Simulation summary

With PBEsol, we obtain for AgAsS (space group Pnma, orthorhombic) a heat of formation of -0.07 eV atom⁻¹. With HSE06, we obtain for Ba2NiAgAs2 (space group P-6m2) (remark: doubtful: it includes the strain energy of another functional's geometry) a heat of formation of -0.81 eV atom⁻¹. Calculations on NbMo (space group Imma, orthorhombic) with r2SCAN-L yield a heat of formation of -0.12 eV atom⁻¹. With WC, we obtain for Li2NiO2 (space group P-3m1) a heat of formation of -1.45 eV atom⁻¹. With PBEsol, we obtain for TiCuSiP (space group P4/nmm, tetragonal) a heat of formation of -0.67 eV atom⁻¹. Calculations on La2AuSb (space group P4/mmm, tetragonal) with PET-OMat-S (machine-learned potential) yield a heat of formation of -0.92 eV atom⁻¹. Calculations on RbKSe6 (space group C2/m, monoclinic) with PBEsol yield a heat of formation of -0.34 eV atom⁻¹. With PBEsol, we obtain for TlZnF3 (space group Pm-3m) a heat of formation of -2.07 eV atom⁻¹. With RPA@r2SCAN, we obtain for SrZn2O3 (space group Immm, orthorhombic) a heat of formation of -2.14 eV atom⁻¹. Calculations on Mo6IrPt (space group Pm-3) with vdW-DF-C09 (remark: doubtful: it includes the strain energy of another functional's geometry) yield a heat of formation of -0.09 eV atom⁻¹. Calculations on Co4HfZrSi4 (space group Cmmm, orthorhombic) with r2SCAN+rVV10 yield a heat of formation of -0.75 eV atom⁻¹. Calculations on Si2Te3S (space group C2) with PET-MAD-S 1.6 (machine-learned potential) yield a heat of formation of -0.25 eV atom⁻¹.